{"compound": "triclinic Tl2PbCuF6", "space_group": "P-1", "method": "r2SCAN+U", "mean net atomic charge of Tl from Bader analysis [e]": 0.87, "mean net atomic charge of Pb from Bader analysis [e]": 1.59, "mean net atomic charge of Cu from Bader analysis [e]": 1.43, "mean net atomic charge of F from Bader analysis [e]": -0.79}
{"compound": "orthorhombic CsLaMgTe3", "space_group": "Cmcm", "method": "r2SCAN+rVV10", "mean net atomic charge of Cs from Bader analysis [e]": 0.79, "mean net atomic charge of La from Bader analysis [e]": 1.75, "mean net atomic charge of Mg from Bader analysis [e]": 1.59, "mean net atomic charge of Te from Bader analysis [e]": -1.38}
{"compound": "monoclinic Cm4VO4Se4", "space_group": "C2/m", "method": "DFT-r2SCAN", "mean net Bader charge per curium atom [e]": 1.98, "mean net atomic charge of V from Bader analysis [e]": 1.77, "mean net atomic charge of O from Bader analysis [e]": -1.29, "mean net atomic charge of Se from Bader analysis [e]": -1.13}
{"compound": "orthorhombic CeYTe6", "space_group": "Amm2", "method": "r2SCAN+rVV10", "mean net atomic charge of Ce from Bader analysis [e]": 1.63, "mean net atomic charge of Y from Bader analysis [e]": 1.83, "mean net atomic charge of Te from Bader analysis [e]": -0.58}
{"compound": "tetragonal Gd2Mo2O7", "space_group": "I41/a", "method": "r2SCAN+U", "mean net atomic charge of Gd from Bader analysis [e]": 2.19, "mean net atomic charge of Mo from Bader analysis [e]": 2.37, "mean net atomic charge of O from Bader analysis [e]": -1.30}
{"compound": "La2UN4", "space_group": "Pbam", "method": "DFT-r2SCAN", "mean net atomic charge of La from Bader analysis [e]": 1.88, "mean net atomic charge of U from Bader analysis [e]": 2.51, "mean net atomic charge of N from Bader analysis [e]": -1.57}
{"compound": "orthorhombic LaPd2Ga5", "space_group": "Immm", "method": "DFT-r2SCAN", "mean net atomic charge of La from Bader analysis [e]": 1.56, "mean net atomic charge of Pd from Bader analysis [e]": -1.01, "mean net atomic charge of Ga from Bader analysis [e]": 0.09}
{"compound": "orthorhombic SrAg2F6", "space_group": "Cmcm", "method": "DFT-r2SCAN", "mean net atomic charge of Ag from Bader analysis [e]": 1.24, "mean net atomic charge of Sr from Bader analysis [e]": 1.74, "mean net atomic charge of F from Bader analysis [e]": -0.70}